A sheet of VOCl (space group Pmmn) (2 layers) was studied in HSE06, where its highest spin moment of any atom equals 1.879 μ_B.
The (0001) facet of rhombohedral TaMo$_6$ (space group R$\bar{3}$m, #166) (19.1 Å film) was studied in PBEsol, where its surface energy σ equals 3.55 J m⁻².
The neutral Pt$_\text{Pd}$ defect (14-fold site) in monoclinic BaPt$_4$Pd$_8$ (space group C2/m, #12) (26-atom cell) was studied in r²SCAN+SOC, where its electronic density of states near the Fermi level (within about 0.4 eV) equals 1.095 states/eV per atom.
The (110) facet of tetragonal Co$_2$PtNi$_2$Al$_5$ (space group P4/mmm, #123) (6.0 Å film) was studied in HSE06, where its computed band gap equals 0.00 eV.
Within r²SCAN+SOC, trigonal TaCo$_2$P$_2$ (space group P$\bar{3}$m1, #164) is found to have an electronic density of states near the Fermi level (within about 0.4 eV) of 0.532 states/eV per atom.
Within r2SCAN, the neutral Vac$_\text{Pt}$ defect (next to 5 Pt and 5 Ti) in tetragonal Ti$_3$Pt$_5$ (space group P4/mmm, #123) (32-atom cell) is found to have an avg. 1NN radial relaxation around the defect (+ outward, − inward) of -0.070 Å and a maximum host-atom displacement Δr$_{max}$ of 0.216 Å.
Within r2SCAN, rhombohedral HgGa$_4$As$_4$S (space group R3m, #160) is found to have a harmonic average of the effective mass of holes over crystal directions of 0.112 m₀.
The (10$\bar{1}$0) facet of trigonal CoAl$_5$ (space group P$\bar{3}$m1, #164) (4.9 Å film) was studied in HSE06, where its computed band gap equals 0.00 eV.